First-principles data

When gaseous Al(vinyl)Cl2 (name: dichloro(vinyl)aluminium) is calculated with binary-encounter-Bethe (BEB) theory on Hartree-Fock orbitals with an ωB97M-V threshold (remark: not checked against measurements), the total electron-impact ionization cross section at 12 eV is 0.166 Å², the total electron-impact ionization cross section at 15 eV is 1.58 Å², the total electron-impact ionization cross section at 20 eV is 4.79 Å², the total electron-impact ionization cross section at 30 eV is 9.15 Å², the total electron-impact ionization cross section at 50 eV is 12.6 Å² and the total electron-impact ionization cross section at 70 eV is 13.2 Å².